DFT results

Formula  System  Functional  Remark  Segregation energy E_seg, referenced to the lowest-energy site in bulk Ru (negative means segregation is favorable) [eV]
C_i at the asymmetric 86° GB (8 -9 1 5)/(4 -3 -1 -15), hcp Ru  number 17 of 84 candidate sites, most stable first, ranked by a machine-learned force field, solute areal density 0.97 nm⁻²  PBEsol  not checked against measurements  -1.19